DFT results

Q: What does r2SCAN meta-GGA give for Ca6Sn2NF (Fm-3m)?
A: The n-type DOS effective mass is 0.32 m_0, the effective density of states for electrons at T = 300 K is 4.5e+18 cm⁻³, the energy of the next conduction band above the lowest one is 0.00 eV, the mh is 0.13 m_0, the DOS effective mass m*_DOS (holes) is 0.49 m_0 and the Nv at 300 K is 8.7e+18 cm⁻³.